Q: What does hybrid DFT (HSE06) give for the (110) facet of La3 Pt2 Si4 (C2/m, monoclinic) (7.8 Å slab)?
A: The computed bandgap energy is 0.0 eV.

Task: estimate the hybrid DFT (HSE06) result for CaB2C2 (I4/mcm).
Answer: computed bandgap energy 1.0 eV

Task: estimate the DFT-PBEsol result for Hf1 Si2 Ta3 (Fmm2, orthorhombic).
Answer: computed bandgap energy 0.0 eV

Task: estimate the vdW-DF2 result for the (0001) facet of Co2 Fe7 (P-3m1, trigonal) (7.3 Å slab).
Answer: computed bandgap energy 0.0 eV

Task: estimate the hybrid DFT (HSE06) result for the (100) facet of calcium metaplumbate (Pnma, orthorhombic) (5.9 Å slab).
Answer: computed bandgap energy 2.4 eV

Task: estimate the hybrid DFT (HSE06) result for Cd1 Pd5 (C2/m, monoclinic).
Answer: computed bandgap energy 0.0 eV

Q: What does rSCAN give for the (10-10) surface of Pb6Se5Te (P-3m1) (7.5 Å film)?
A: The computed bandgap energy is 1.1 eV.

Task: estimate the HISS result for Au1 In4 Ir1 Sr2 (Pm, monoclinic).
Answer: computed bandgap energy 0.0 eV

Q: What does HSE03 give for the (110) facet of As1 Au1 Sr1 (I4_1md, tetragonal) (7.7 Å slab)?
A: The computed bandgap energy is 0.6 eV.

Q: What does HSEsol give for a (010) slab of calcium magnesium oxide (roughly 9 angstroms thick)?
A: The computed bandgap energy is 4.3 eV.

Task: estimate the vdW-DF2 result for the (10-11) facet of Ag7 Cu2 (R-3, rhombohedral) (8.3 Å slab).
Answer: computed bandgap energy 0.0 eV

Task: estimate the hybrid DFT (HSE06) result for Au1 Pd3 Sb8 (R-3, rhombohedral).
Answer: computed bandgap energy 0.0 eV

Q: What does B1WC give for Ba1 Bi1 Ca2 Pb1 S1 Sb1 (I4mm, tetragonal)?
A: The computed bandgap energy is 1.0 eV.

Task: estimate the hybrid DFT (HSE06) result for CaAlGaB2O7 (R3c).
Answer: computed bandgap energy 6.2 eV

Task: estimate the HSEsol result for the (100) surface of LiSrBi (Pnma) (16.2 Å film) (remark: doubtful: the cells may differ in a second way, such as a distortion that only some of them made, so their differences needn't come from the stated change).
Answer: computed bandgap energy 0.9 eV

Q: What does DFT (r2SCAN) give for the (100) facet of Ba2 Bi1 Hg1 Sb1 (Cmc2_1, orthorhombic) (4.9 Å slab)?
A: The computed bandgap energy is 1.2 eV.